DFT results

Pb2Cd2S3Se (R3m)
functional: DFT-r2SCAN
formation energy: -0.7 eV atom⁻¹

ZnSiO3 (R3c)
functional: LAK
formation energy: -2.3 eV atom⁻¹
lab value: ZnSiO3 (phase not stated): formation enthalpy -1260 kJ/mol (298 K)

HfSiO4 (I41/amd)
functional: DFT-PBEsol
formation energy: -3.3 eV atom⁻¹
lab value: formation enthalpy -2050.6 kJ/mol, or -3.5422 eV/atom (hafnon (zircon structure), 298 K, drop solution calorimetry)

ZrTiSi2 (Pmmm)
functional: WC
formation energy: -0.6 eV atom⁻¹

vanadium iron silicide VFe2Si (F-43m)
functional: rMS-RPBEl
remark: doubtful: it includes the strain energy of another functional's geometry
formation energy: -0.3 eV atom⁻¹

Ti-Co-Ir compound Ti8CoIr (P21/m), periodic 2/2 multilayer
functional: DFT-PBEsol
formation energy: -0.3 eV atom⁻¹

ZnCdSb2P2 (Pm), periodic 1/1 multilayer
functional: DFT-r2SCAN
formation energy: 0.2 eV atom⁻¹

potassium rubidium titanium chloride KRbTiCl5 (Pmmm), periodic 1/1 multilayer
functional: DFT-PBEsol
formation energy: -1.9 eV atom⁻¹

MnVRh2 (P4/mmm), 1 + 1 superlattice
functional: DFT (LDA)
remark: not the ground state; doubtful: it includes the strain energy of another functional's geometry
formation energy: -0.1 eV atom⁻¹

Ca2ZrSiO6 (P4/mmm), periodic 2/2 multilayer
functional: DFT-HSE06
formation energy: -3.0 eV atom⁻¹

A15 vanadium-gallium
functional: MACE-MPA-0 (machine-learned potential)
formation energy: -0.2 eV atom⁻¹

K6OS2 (P-3m1)
functional: DFT-r2SCAN
formation energy: -1.2 eV atom⁻¹

HfZrNi2Au2Si4 (P-4m2), periodic 1/1 multilayer
functional: vdW-DF
remark: doubtful: it includes the strain energy of another functional's geometry
formation energy: -0.3 eV atom⁻¹

Y10CP (R-3m), periodic 2/2 multilayer
functional: DFT-r2SCAN
formation energy: -0.4 eV atom⁻¹

ZrTiGe2O8 (I-4m2), periodic 1/1 multilayer
functional: DFT-HSE06
formation energy: -2.5 eV atom⁻¹

germanium diselenide (P42/nmc)
functional: DFT-r2SCAN
remark: doubtful: it includes the strain energy of another functional's geometry
formation energy: -0.3 eV atom⁻¹
lab value: GeSe2 (phase not stated): formation enthalpy -90 kJ/mol (298 K)

lanthanum cobalt germanide LaCoGe3 (I4mm)
functional: DFT-PBEsol
formation energy: -0.7 eV atom⁻¹

molybdenum phosphide (P63/mmc)
functional: r2SCAN+rVV10
remark: doubtful: it includes the strain energy of another functional's geometry
formation energy: -0.7 eV atom⁻¹

barium gallium germanide BaGa3Ge (I4mm)
functional: DFT-r2SCAN
formation energy: -0.5 eV atom⁻¹

Mo-Co-Ga compound MoCo2Ga (I4/mmm)
functional: PET-OMat-S (machine-learned potential)
formation energy: -0.1 eV atom⁻¹

Sc-Pt compound Sc3Pt2 (P-3m1)
functional: PET-MAD-S 1.6 (machine-learned potential)
formation energy: -1.2 eV atom⁻¹

Mo-Ni-Pt compound Mo2Ni3Pt3 (R-3m), periodic 2/2 multilayer
functional: SCAN+rVV10
remark: doubtful: it includes the strain energy of another functional's geometry
formation energy: 0.0 eV atom⁻¹

Sr3Ca3Sn2O (P-3m1), 2 + 2 superlattice
functional: DFT-r2SCAN
formation energy: -1.1 eV atom⁻¹

cubic strontium germanate
functional: SevenNet-l3i5 (machine-learned potential)
formation energy: -2.2 eV atom⁻¹